According to LDA, trigonal Ga6NP5 (P3m1) (biaxially strained by +1% in the (0001) plane, cell otherwise fixed) has a computed band gap of 0.00 eV. At the HSE06+D3 level, triclinic C6H2Ga2Cl2O4 (P-1) shows a computed band gap of 2.22 eV. At the HSE06 level, orthorhombic SnAuScS3 (Cmcm) (in the YAuSnS3 lattice) shows a computed band gap of 1.42 eV. According to HSE06, tetragonal NiLaO2 (P4/mmm) has a computed band gap of 0.00 eV. According to LDA, Ga2AlN2P (Imm2) (+0.5% biaxial strain in the (010) plane) has a computed band gap of 0.15 eV. At the HSE06 level, tetragonal Pb2Y (I41/amd) shows a computed band gap of 0.00 eV. At the HSE06+D3 level, monoclinic CH5NO2 (Pc) shows a computed band gap of 6.67 eV. At the B1WC level, tetragonal AgCaAsS4 (I-4) (I-4 site ordering, fraction of unlike pairs = 78%) (remark: doubtful: the cells may differ in a second way, such as a distortion that only some of them made, so their differences needn't come from the stated change) shows a computed band gap of 2.24 eV. According to r²SCAN, orthorhombic SnCdS2 (Pmmm) has a computed band gap of 0.00 eV. At the HSE06 level, orthorhombic Zn5Au (Cmmm) shows a computed band gap of 0.00 eV. According to r²SCAN, cubic Pt3PdGe8 (Pm-3m) has a computed band gap of 0.00 eV. According to r²SCAN, tetragonal MgBeGe2P4 (I-4) (in the BeCdGe2P4 lattice) has a computed band gap of 1.50 eV.